First-principles data

dizirconium silicide (Zr2Si) in I4/mcm
functional: PBEsol
density of states within about 0.4 eV of the Fermi level: 0.586 states/eV per atom

antiperovskite tetramanganese nitride in Pm-3m
functional: LDA
density of states within about 0.4 eV of the Fermi level: 1.703 states/eV per atom
spin polarisation near the Fermi level: 22.24 %
largest spin moment on one atom: 3.219 μB
experimental value: ordered moment 3.53 μB (antiperovskite, powder, for Mn, 300 K, corner site Mn(I), neutron diffraction)

TaNbCo4Al6 in I4/mmm, +1% biaxial strain in the (100) plane, other dimensions held
functional: r²SCAN
density of states within about 0.4 eV of the Fermi level: 0.496 states/eV per atom
energy relative to the unstrained cell: 3.298 meV/atom
mean in-plane stress, positive in tension: 3.973 GPa

BaZrAu2Ga2 in Amm2
functional: PBEsol
density of states within about 0.4 eV of the Fermi level: 0.447 states/eV per atom
highest zone-centre vibration of the computed cell: 220.8 cm⁻¹

Mg2HfZr3In6 in I4mm
functional: PBEsol
density of states within about 0.4 eV of the Fermi level: 0.559 states/eV per atom
highest zone-centre vibration of the computed cell: 227.1 cm⁻¹

HfNbVN3 in P312
functional: HSE06
density of states within about 0.4 eV of the Fermi level: 0.219 states/eV per atom
spin polarisation near the Fermi level: -67.70 %
largest spin moment on one atom: 1.821 μB

tantalum(III) nitride (TaN) in Cmcm
functional: PBEsol
density of states within about 0.4 eV of the Fermi level: 0.254 states/eV per atom

Cu2SiO4 in I-42d, +1.6% biaxial strain in the (001) plane
functional: LDA+U
density of states within about 0.4 eV of the Fermi level: 0.365 states/eV per atom
spin polarisation near the Fermi level: -32.45 %
largest spin moment on one atom: 0.698 μB